DFT results

r²SCAN gives an O atom (bonded to 1 Ga and 3 Zn; 3.68 Å from the defect) at an O vacancy holding two H (charge 0; as two H on metals; the missing O was bonded to 2 In and 1 Zn; nearest metals In at 2.0 Å, In at 2.1 Å, Zn at 2.2 Å, Ga at 2.9 Å and Zn at 3.3 Å) in a-InGaZnO₄ (cooling rate 3 K/ps) (remark: not checked against measurements; a learned potential made the glass; with the core hole its sign may differ) an initial-state O 1s binding-energy shift (relative to its element's mean in the defect-free film) of 0.31 eV and an initial-state O 1s binding-energy shift (relative to the same atom without the defect) of 0.01 eV.